First-principles data

With HSE06, we obtain for Hg$_3$VSe$_2$F$_6$ (C2/m) a theoretical direct gap E$_g$^dir of 3.20 eV and a theoretical E$_g$ (with SOC) of 3.20 eV.

With r2SCAN, we obtain for V2Pd6Pt (C2/m) a DOS at E$_F$ of 0.87 per eV per atom.